crystal & symmetry & case & theory & theoretical E_g (direct) [eV] \\
\hline
Ge5Si & P3m1 & P = 0.5 GPa & PBE0 & 1.774 \\